{"compound": "low-density a-InGaZnO4 model with ρ = 5.24 g·cm⁻³", "system": "Ga atom (neighbours O at 1.80, 1.82, 1.91 and 1.92 Å; nearest metal In at 3.10 Å; 4.67 Å from the defect) at an O vacancy (charge +1; the missing O was bonded to 1 In, 1 Ga and 2 Zn; nearest metals In at 1.9 Å, Zn at 2.3 Å, Zn at 2.4 Å, Ga at 2.7 Å and Zn at 3.6 Å)", "method": "DFT (r2SCAN)", "remark": "a learned potential made the glass; this form is never the stable one in HSE06", "spin-up minus spin-down s-electron count in the atomic PAW sphere [electrons]": 0.005, "p-orbital spin population in the atom's PAW sphere [electrons]": 0.003, "d-orbital spin population in the atom's PAW sphere [electrons]": 0.001}
{"compound": "amorphous Si2N2O surface with 1.7 NH2/nm², 3.4 OH/nm² and 3.4 NH/nm²", "system": "etch step (*N)(*O)2SiF + HF(g) → (*O)2SiF2 + *NH (HF breaking the Si-N back bond, with a neighbouring group of the surface as the proton's relay), at the Si that starts bonded to F at 1.59, O at 1.62, O at 1.62 and N at 1.70 Å, whose 1.70 Å bond breaks, 1.18 nm² cell", "method": "r2SCAN+rVV10", "remark": "one patch of a glass that a learned potential made; one site of one small amorphous model; the surface is metastable, as it has a lower form", "slab valence band maximum (VBM) including surface states, relative to vacuum, before reaction [eV]": -6.01, "lowest unoccupied level of the slab relative to the vacuum level before reaction [eV]": -1.52}
{"compound": "Ru", "space_group": "Fm-3m", "system": "Be on Ru's site at the coherent twin boundary on (111)", "method": "DFT (r2SCAN)", "remark": "this method missed its lab check; the reference site may not be converged", "change in fault energy per 1% of sites, estimated for a dilute random solid solution [mJ/m²]": 0.8}
{"compound": "interstitial F in amorphous Ga-Zn oxide (Ga:Zn = 1:5)", "system": "at a site where it rests at charge -1 as a fluoride ion, with F bonded to Zn at 1.98 Å, Zn at 2.08 Å, Fermi level at the conduction band minimum, against ½F2", "method": "HSE06 (relaxed in HSE06)", "remark": "a learned potential made the glass; not checked against measurements; one site in one model", "defect formation energy, q = -1 [eV]": -3.09}
{"compound": "baddeleyite-type HfO2", "system": "Mo at the Hf position (Mo(Hf)), μ_tot(q = +2) = 0 μB, μ_tot(q = +1) = 1 μB", "method": "hybrid DFT (HSE06)", "remark": "the host also self-traps holes; such barriers missed their lab check, and real ones can be far lower", "classical hole-capture energy barrier from the crossing of the configuration-coordinate curves, initial charge +1 [eV]": 0.35, "Marcus hole-capture barrier, q = +1 [eV]": 0.27}
{"compound": "a-In–Ga–Zn–O with cation ratio In:Ga:Zn = 4:2:3", "system": "O atom (neighbours Ga at 1.93 Å (which has 5 O), Zn at 2.02 Å (5 O), In at 2.24 Å (6 O), In at 2.26 Å (6 O)), non-defective cell, melt-quench realization 2", "method": "HSE06 ΔSCF on r2SCAN geometries", "remark": "not checked against measurements; a learned potential made the glass", "ΔBE(O 1s) relative to the O mean in the defect-free film [eV]": -0.35}
{"compound": "gas-phase dissociative ionization e⁻ + AlCl(NMe3) → Al(NMe3) + Cl⁺ + 2 e⁻", "method": "ωB97M-V//ωB97X-D3(BJ)", "remark": "not checked against measurements", "reaction threshold energy from thermochemistry at 0 K [eV]": 18.31}
{"compound": "Mo", "space_group": "Im-3m", "system": "Sb on Mo's site at the 1/2⟨111⟩ edge dislocation, 1/2⟨111⟩(110) slip system, dislocation line along ⟨112⟩, one defect every 7.7 Å along the dislocation", "method": "DFT (PBEsol)", "remark": "the same calculation in r2SCAN missed its lab check in other metals", "segregation energy to the dislocation, sign chosen so that positive means attraction [eV]": 1.18}
{"compound": "Al at the Σ7 (111) twist grain boundary in fcc Cu", "system": "substituting for Cu 1.0 Å from the boundary plane, one solute atom per 1.16 nm²", "method": "DFT (r2SCAN)", "remark": "this method missed its lab check", "impurity segregation energy with respect to the substitutional position in bulk Cu (negative = attractive) [eV]": -0.08}
{"compound": "α-quartz SiO2", "space_group": "P3221", "system": "C on Si's site next to a vacancy of Si, charge 0, atom: Si with 4 O at 1.59 to 1.70 Å, 1.6 Å from the defect", "method": "PBEsol ΔSCF on r2SCAN geometries", "remark": "such values missed their lab check; the frozen core may make Si's shifts 10 to 20% too large", "Si 2p core-level shift relative to the perfect crystal [eV]": 0.47}
{"compound": "orthorhombic Hf0.5Zr0.5O2 between TiN(111) electrodes with 5.6 more O per nm²", "system": "Ti atom (bonded to 5 N at 2.05 to 2.16 Å and 1 O at 2.24 Å; bonded to the added O; 2.3 Å into the electrode from the electrode's outer plane that the polarization points towards) at O on N's site (1.1 Å into the electrode from the electrode's outer plane that the polarization points towards) in a stack", "method": "r2SCAN ΔSCF", "remark": "atoms' shifts narrowly missed their lab check; one small model of the interface; the oxide has a head-to-head domain wall", "XPS binding-energy shift of Ti 2p from the same atom's defect-free value [eV]": 0.09}
{"compound": "gaseous TiCl(NMe2)⁻", "system": "doublet, anion of: chloro(dimethylamido)titanium", "method": "B2GP-PLYP-D3(BJ)//ωB97X-D3(BJ)", "remark": "a ground state's spin is unsure; spin-contaminated", "electronic energy of the quartet relative to the doublet [eV]": 0.07}